Calculated properties

[DFT (LDA)] ZrTe2 (P-3m1): density of states within about 0.2 eV of the Fermi level = 0.343 states/eV per atom, mean Fermi velocity = 5.348 10⁵ m/s
[DFT-PBEsol] tetragonal Co₂RuPd₂Si₅ (P4mm, no. 99): density of states within about 0.2 eV of the Fermi level = 0.527 states/eV per atom
[PBE+D3(BJ)] trigonal TaSnS₂Se₂ (P3m1, no. 156): density of states within about 0.2 eV of the Fermi level = 0.467 states/eV per atom
[DFT-PBEsol] inverse perovskite Sc₃InN, biaxially strained by -4.5% in the (001) plane: density of states within about 0.2 eV of the Fermi level = 0.432 states/eV per atom, energy relative to the unstrained cell = 66.04 meV/atom, mean in-plane stress, positive in tension = -14.98 GPa